DFT results

| Formula | Case | Method | Remark | Mean energy of the majority-spin Ge p level in the valence band (above the valence band edge) [eV] | Bottom of the majority-spin Ge p level in the valence band (above the valence band edge) [eV] | Top of the majority-spin Ge p level in the valence band (above the valence band edge) [eV] | Filling of the majority-spin Ge p level in the valence band [%] | Share on Ge of the majority-spin Ge p level in the valence band [%] |
|---|---|---|---|---|---|---|---|---|
| InAlP2:Ge (space group P-4m2) with Ge substituting 6.25% of P, [Ge_P] = 1.4×10²¹ cm⁻³ | atomically ordered alloy, neutral dopants on a regular lattice, r2SCAN cell of the dopant-free crystal, SOC off | TASK on r2SCAN geometries | not checked against measurements; its carriers are neither clearly free nor bound; the valence band edge is ill-defined | -0.44 | -0.78 | -0.22 | 100 | 28 |